Simulation summary

- the gas-phase dissociative electron attachment e⁻ + BMe2(iPr) → BMe2 + iPr⁻: PBE0-D3(BJ)//ωB97X-D3(BJ) (remark: not checked against measurements) thermochemical threshold energy at 0 K 4.29 eV